First-principles data

GGA-PBEsol gives V₂AuC [R3̄m] a ΔE_f of -0.45 eV/atom. rev-vdW-DF2 predicts that Re₃Se₄Te₂ [P3̄m1] has a density of states N(E) averaged over approximately E_F ± 0.2 eV of 0.761 states/eV per atom. BLYP predicts that In₅GaN₆ [P2/m] (remark: doubtful: it includes the strain energy of another functional's geometry) has a ΔE_f of 0.51 eV/atom. HSE06 hybrid DFT gives Mn₂As₃P₅ [P1] an electron effective mass m* of 0.58 mₑ. GGA-PBEsol gives CdHg₄STe₄ [Imm2] a ΔE_f of -0.20 eV/atom. SevenNet-l3i5 (machine-learned potential) gives Cd₂OS [Cm] a ΔE_f of -0.79 eV/atom. GGA-PBEsol gives GeTaSi₂C₃Sn [Cm] a θ_D from elastic constants of 375.0 K. BEEF-vdW gives Ir₃Ru [P4/mmm] a calculated VBM–CBM gap of 0.00 eV. HISS predicts that NiAgIn₄ [P4/mmm] has a lowest Γ-point phonon frequency excluding acoustic modes (imaginary reported as negative) of 72.39 cm⁻¹. r2SCAN meta-GGA predicts that Sn2GeSe3 [P3m1] (+0.8% biaxial strain in the (11-20) plane) has a cell volume per atom of 26.8 Å³/atom. HSE06 hybrid DFT gives magnesium sulfate [I4̄] a lattice parameter c of 7.643 Å, a density of 1.897 g/cm^3, an average nearest-neighbor distance of 1.536 Å, a minimum distance from O to its nearest neighbors of 1.458 Å and a longest O bond length in the first coordination shell of 1.458 Å. Experiment gives MgSO4 (orthorhombic) a density of 2.93 g/cm³ (observed density). PET-OMat-S (machine-learned potential) predicts that MgAgGaSe₂S [P1] has a polycrystalline shear wave velocity of 1.985 km/s and a θ_D from elastic constants of 227.2 K. GGA-PBEsol predicts that PdFeOTe [P4/nmm] (-1% uniaxial strain along [110]) has a lowest Γ-point phonon frequency excluding acoustic modes (imaginary reported as negative) of 34.76 cm⁻¹. DFT-LDA predicts that aluminum [Cmcm] has a density of states N(E) averaged over approximately E_F ± 0.2 eV of 0.396 states/eV per atom and a ⟨v_F⟩ of 12.96 10⁵ m/s. DD-PBE0+SOC predicts that Lu₃AgO₆ [P2/m] has a calculated minimum direct energy gap of 2.459 eV. GGA-PBEsol gives CdSn₂Se₂Te [P3m1] (+3% biaxial strain parallel to (0001)) a strain energy of 10.05 meV/atom and a half-trace of the in-plane stress tensor (compression negative) of 2.046 GPa.